r²SCAN predicts that AgAu4Zn [C2/m] has an interband ε2 averaged over 800–2500 nm of 23. r²SCAN gives monoclinic Ca3Cu7Si4 [C2/m, No. 12] an interband ε2 averaged over 800–2500 nm of 24. r²SCAN predicts that monoclinic VMo4Al [C2/m, No. 12] has an interband ε2 averaged over 800–2500 nm of 53. r2SCAN+rVV10 predicts that monoclinic La3Te2S [C2/m, No. 12] has an interband ε2 averaged over 800–2500 nm of 24. r²SCAN predicts that tetragonal Pt9GaAl2 [P4/mmm, No. 123] has an interband ε2 averaged over 800–2500 nm of 21. r²SCAN gives Y3CuZn2 [Cmmm] an interband ε2 averaged over 800–2500 nm of 22. r²SCAN gives monoclinic Pt8Cu2Ga [C2/m, No. 12] an interband ε2 averaged over 800–2500 nm of 67. r²SCAN gives tetragonal Y2MgIr4Ge3 [P-4m2, No. 115] an interband ε2 averaged over 800–2500 nm of 27. r²SCAN predicts that TiVB3 [Cmcm] has an interband ε2 averaged over 800–2500 nm of 42. r2SCAN+rVV10 predicts that monoclinic Na3Tl2TaSe6 [C2/m, No. 12] has an interband ε2 averaged over 800–2500 nm of 14. r²SCAN gives tetragonal Y2AuAl2 [P4/mbm, No. 127] an interband ε2 averaged over 800–2500 nm of 25. r²SCAN gives tetragonal YRu2Sb2 [I4/mmm, No. 139] an interband ε2 averaged over 800–2500 nm of 21.